Cd2SeTe (P3m1), -3% biaxial strain in the (0001) plane by GGA-PBE -> a 4.382 angstrom, lattice constant c 7.569 angstrom, ρ 5.691 g/cm3, mean NN distance 2.699 angstrom, minimum first-shell coordination distance d<sub>min</sub> of Cd 2.664 angstrom, maximum first-shell bond length around cadmium 2.843 angstrom
Ge2InSbTe5 (Cm), on the lattice of Ge2BiSbTe5 by r²SCAN -> mean NN distance 2.802 angstrom, average distance from the In site to its 6 nearest neighbors 3.058 angstrom
RuSi<sub>2</sub> (Fm-3m) by CHGNet 0.3.0 (machine-learned potential) -> frequency of the lowest Γ-point optical mode (negative values denote imaginary frequencies) -85.75 1/cm
YAl<sub>5</sub>N<sub>6</sub> (P2/m) by GGA-PBEsol -> m<sub>e</sub>* 0.41 m0
TiPdAgSi (F-43m) by GGA-PBE -> atomic volume 15.6 Å³ per atom
RuCoPtSi6 (I4mm) by PET-OMat-S (machine-learned potential) -> formation energy per atom -0.41 eV per atom
AuCu5Sn6 (P-3m1), -0.75% uniaxial strain along [0001] by GGA-PBEsol -> atomic volume 18.9 Å³ per atom
Ba<sub>2</sub>PbHfO<sub>6</sub> (P4/mmm) by GGA-PBEsol -> computed band-gap energy 0.54 eV
ReMoO<sub>6</sub> (Cmmm) by r²SCAN -> formation energy per atom -1.86 eV per atom
TaSe<sub>2</sub> (tantalum(IV) selenide), freestanding sheet by GGA-PBEsol -> near-Fermi-level density of states (DOS, window half-width ≈ 0.2 eV) 0.794 states/eV per atom
CaPbCl<sub>4</sub> (P4/nmm) by PET-OMAD-S (machine-learned potential) (remark: doubtful: it includes the strain energy of another functional's geometry) -> formation energy per atom -1.60 eV per atom
MgSnAs<sub>2</sub> (I-42d), in the MgGeAs<sub>2</sub> lattice by r²SCAN -> modulus of rigidity (Hill average) 21.41 GPa, Young's modulus (Voigt–Reuss–Hill average) 59.24 GPa, elastic constant C<sub>11</sub> 109.0 GPa, elastic constant C<sub>12</sub> 73.96 GPa, elastic constant C<sub>13</sub> 78.36 GPa
PdPt2NiSi4 (Pm), at 4 GPa by GGA-PBEsol -> near-Fermi-level density of states (DOS, window half-width ≈ 0.2 eV) 0.261 states/eV per atom
Fe<sub>2</sub>Co<sub>2</sub>Ni (C2/m), at a pressure of 10 GPa by GGA-PBE -> a 8.155 angstrom, unit-cell parameter b 2.455 angstrom, lattice constant c 6.063 angstrom, ρ 8.909 g/cm3, mean NN distance 2.434 angstrom, minimum first-shell coordination distance d<sub>min</sub> of Ni 2.448 angstrom
W<sub>3</sub>MoS<sub>8</sub> (P-6m2) by r²SCAN -> orientationally averaged effective hole mass (harmonic average) 0.709 m0
PbSnBi<sub>2</sub> (R3m) by GGA-PBE -> atomic volume 45.2 Å³ per atom